Calculated properties

[r2SCAN meta-GGA] SrCa2Zn3 (P4/mmm): wavelength (dip in reflectance) = 690 nm, reflectance (dip in reflectance) = 52 %
[r²SCAN+rVV10] intermetallic Ba3Bi4 (Cmcm): wavelength (dip in reflectance) = 520 nm, reflectance (dip in reflectance) = 44 %
[r2SCAN meta-GGA] europium gold germanide (Eu2AuGe3) (Fmmm): wavelength (dip in reflectance) = 700 nm, reflectance (dip in reflectance) = 41 %
[r2SCAN meta-GGA] Ca2Pd4SbAs3 (P-4m2): wavelength (dip in reflectance) = 450 nm, reflectance (dip in reflectance) = 25 %
[r2SCAN meta-GGA] scandium titanium niobium nitride (Sc3TiNb3N8) (R-3m): wavelength (dip in reflectance) = 650 nm, reflectance (dip in reflectance) = 30 %
[r2SCAN meta-GGA] intermetallic Mg5Ga6 (P6_3/mcm): wavelength (dip in reflectance) = 670 nm, reflectance (dip in reflectance) = 71 %
[r2SCAN meta-GGA] intermetallic Ta2AgAl3 (P6_3/mmc): wavelength (dip in reflectance) = 670 nm, reflectance (dip in reflectance) = 51 %
[r2SCAN meta-GGA] bismuth platinum aluminum oxide (BiPtAlO6) (P-31c): wavelength (dip in reflectance) = 490 nm, reflectance (dip in reflectance) = 16 %
[r²SCAN+rVV10] Ba4Rh2AgZn (P-6m2): wavelength (dip in reflectance) = 400 nm, reflectance (dip in reflectance) = 45 %
[r²SCAN+rVV10] In4Sb3As (P-43m): wavelength (dip in reflectance) = 490 nm, reflectance (dip in reflectance) = 38 %
[r2SCAN meta-GGA] scandium hafnium titanium nitride (Sc3HfTi2N6) (C2/m): wavelength (dip in reflectance) = 570 nm, reflectance (dip in reflectance) = 12 %
[r2SCAN meta-GGA] palladium titanium selenide (PdTi3Se6) (R-3): wavelength (dip in reflectance) = 540 nm, reflectance (dip in reflectance) = 34 %
[r2SCAN meta-GGA] lithium dysprosium antimonide (Li3DySb2) (P-3m1): wavelength (dip in reflectance) = 470 nm, reflectance (dip in reflectance) = 37 %
[r2SCAN meta-GGA] intermetallic Sc5HfPd6 (Immm): wavelength (dip in reflectance) = 440 nm, reflectance (dip in reflectance) = 20 %
[r2SCAN meta-GGA] intermetallic MgZrPtCu (F-43m): wavelength (dip in reflectance) = 410 nm, reflectance (dip in reflectance) = 39 %
[r2SCAN meta-GGA] intermetallic Sc2Pd9Pt (P4/mmm): wavelength (dip in reflectance) = 630 nm, reflectance (dip in reflectance) = 47 %